DFT-PBE predicts that Fe5Ni2 (space group C2/m) (+2.4% biaxial strain in the (001) plane) has a cell length a of 17.19 Å, a b of 4.030 Å, a length of lattice vector c of 2.448 Å, a theoretical density of 7.915 g/cm^3, an average nearest-neighbor distance of 2.448 Å and a shortest Fe nearest-neighbour distance of 2.448 Å. DFT-PBEsol predicts that K2TaNbO6 (space group Amm2) (+1.5% biaxial strain in the (001) plane) has a cell length a of 4.041 Å, a b of 8.084 Å, a length of lattice vector c of 7.947 Å, a theoretical density of 5.731 g/cm^3, an average nearest-neighbor distance of 2.152 Å and a shortest Nb nearest-neighbour distance of 1.945 Å.